Calculated properties

Within r²SCAN, Ba6CeO8 (space group Fm-3m) is found to have a shear modulus of elasticity of 37 GPa and an elastic modulus (E) of 96 GPa.

Rb4NbInP4 (space group I222) (temperature: 900, bands: hse06, carriers: holes, doping: 19) was studied in AMSET without the carriers' screening of phonons (r2SCAN's bands fitted to HSE06's, with spin-orbit coupling), where its hole mobility at 900 K (AMSET) equals 1 cm²/Vs, its AMSET hole mobility along the second-best axis at 900 K equals 1 cm²/Vs, its POP share of the total hole scattering rate at 900 K (pure crystal) equals 95 %, its Fröhlich scattering rate for holes in the pristine material at 900 K equals 861.0 per ps, its hole drift mobility μ computed using AMSET at a carrier density of 10¹⁹ cm⁻³ and 900 K equals 1 cm²/Vs and its AMSET electrical conductivity at 900 K for a hole concentration of 10¹⁹ cm⁻³ equals 2 S/cm.

Within r²SCAN, a (10-11)-oriented surface of LuMg2S3 (space group P-3m1) is found to have a surface energy σ of 0.6 J/m^2.

Co3Ir (space group P6_3/mmc) was studied in OFR2, where its atomic volume equals 11 Å3/atom.

GeSiO4 (space group Cmmm) (temperature: 300, grain: 20) was studied in r²SCAN, where its κL along c at room temperature (r2SCAN-BTE) equals 68.59 W/mK.

Within r2SCAN+rVV10, TlAgHg2As2Se6 (space group I-42m) is found to have a ΔHf of -0.2 eV/atom.

Within r2SCAN+rVV10, TlAl3As4 (space group Pmn2_1) is found to have an atomic volume of 24 Å3/atom.

Within HSE, Mg4P6N12Te (space group R3m) is found to have a calculated VBM–CBM gap of 5.5 eV.